{"compound": "GdOH", "space_group": "R-3m", "method": "GAM", "bulk modulus [GPa]": 93}
{"compound": "W2B3", "space_group": "Imm2", "method": "SevenNet-0 (machine-learned potential)", "bulk modulus [GPa]": 275}
{"compound": "IrKO2", "space_group": "#164", "method": "GAM", "bulk modulus [GPa]": 102}
{"compound": "AlLiMg2Se4", "space_group": "#121", "method": "MACE-MPA-0+D3(BJ) (machine-learned potential)", "bulk modulus [GPa]": 47}
{"compound": "TiFe2Zn", "space_group": "P4/mmm", "system": "on the lattice of TiFe2Cd", "method": "GGA-PBEsol", "remark": "doubtful", "bulk modulus [GPa]": 57}
{"compound": "L12 FeNi3", "method": "GGA-PBEsol", "bulk modulus [GPa]": 225}
{"compound": "CdHg4Se2Te3", "space_group": "I-4m2", "method": "r2SCAN meta-GGA", "bulk modulus [GPa]": 44}
{"compound": "Hf3In", "space_group": "P63/mmc", "method": "MACE-MPA-0 (machine-learned potential)", "bulk modulus [GPa]": 112}
{"compound": "Al2Co", "space_group": "#139", "method": "r2SCAN meta-GGA", "bulk modulus [GPa]": 158}
{"compound": "CuCl", "space_group": "F-43m", "system": "on the lattice of CuBr", "method": "PET-MAD-S 1.6 (machine-learned potential)", "bulk modulus [GPa]": 20, "expt.": "unstrained CuCl (sphalerite, F-43m): bulk modulus 39.3 GPa"}
{"compound": "Nb3Mn5Co3Ga", "space_group": "P3m1", "method": "GGA-PBEsol", "bulk modulus [GPa]": 256}
{"compound": "AlAg7", "space_group": "#225", "method": "HSE06 hybrid DFT", "bulk modulus [GPa]": 95}
{"compound": "Ag3TlGa2S6", "space_group": "I-4", "system": "on the lattice of Ag3TlGa2Se6", "method": "PET-OMAD-S (machine-learned potential)", "bulk modulus [GPa]": 30}
{"compound": "BiSnAu6", "space_group": "#25", "method": "GGA-PBEsol", "bulk modulus [GPa]": 92}
{"compound": "Hf5MoCu2", "space_group": "I4/mmm", "method": "MACE-MPA-0 (machine-learned potential)", "bulk modulus [GPa]": 127}
{"compound": "MnCrW2", "space_group": "#225", "method": "GGA-PBEsol", "bulk modulus [GPa]": 309}